Pd [Fm-3m] by WC => density of states within about 0.2 eV of the Fermi level 2.189 states/eV per atom, mean Fermi velocity 3.014 10⁵ m/s
Ag2Zn [Fmmm] by PBEsol => density of states within about 0.2 eV of the Fermi level 0.270 states/eV per atom, mean Fermi velocity 11.44 10⁵ m/s
Pt3Al [Pm-3m], -1.5% axial strain in the [111] direction by r2SCAN => density of states within about 0.2 eV of the Fermi level 0.642 states/eV per atom, mean Fermi velocity 4.042 10⁵ m/s, energy relative to the unstrained cell 3.332 meV/atom, uniaxial stress, positive in tension -4.886 GPa
AgScZr2 [Pmm2] by SCAN => density of states within about 0.2 eV of the Fermi level 1.184 states/eV per atom, mean Fermi velocity 2.306 10⁵ m/s
Ti2Co2Cu [Immm], constrained to the Ti2Co2Al lattice by r²SCAN+rVV10 => density of states within about 0.2 eV of the Fermi level 1.023 states/eV per atom
HfNbN2 [P-3m1] by HSE06 => density of states within about 0.2 eV of the Fermi level 0.143 states/eV per atom
SrZr2Pt2 [I4/mmm] by HSE12s => density of states within about 0.2 eV of the Fermi level 0.476 states/eV per atom
HfW3B4 [Pmm2] by WC => density of states within about 0.2 eV of the Fermi level 0.331 states/eV per atom
ordered LaSn0.25Ge0.75 [Cm] by r2SCAN => density of states within about 0.2 eV of the Fermi level 0.760 states/eV per atom
SrInAlGe2 [P3m1] by WC => density of states within about 0.2 eV of the Fermi level 0.129 states/eV per atom
NbPt2Zn3 [P4/mmm] by TM => density of states within about 0.2 eV of the Fermi level 0.324 states/eV per atom
Pt3Cd [Pm-3m], +0.8% biaxial strain in the (001) plane by GAM => density of states within about 0.2 eV of the Fermi level 1.044 states/eV per atom, mean Fermi velocity 3.720 10⁵ m/s, energy relative to the unstrained cell 0.787 meV/atom, mean in-plane stress, positive in tension 0.990 GPa
BaAu2Ga2 [I4/mmm], +0.75% uniaxial strain along [001] by LDA => density of states within about 0.2 eV of the Fermi level 0.565 states/eV per atom, energy relative to the unstrained cell 0.173 meV/atom, uniaxial stress, positive in tension 0.314 GPa
Ta2CoNi3 [R-3m] by PBEsol => density of states within about 0.2 eV of the Fermi level 1.229 states/eV per atom
Bi2Te5 [C2/m] by LDA => density of states within about 0.2 eV of the Fermi level 0.341 states/eV per atom
CaYAu2Ge2 [P-3m1] by PBEsol => density of states within about 0.2 eV of the Fermi level 0.497 states/eV per atom, shear modulus (Hill average) 41.25 GPa, Young's modulus (Hill average) 104.7 GPa, elastic constant C11 176.1 GPa, elastic constant C12 67.08 GPa, elastic constant C13 50.46 GPa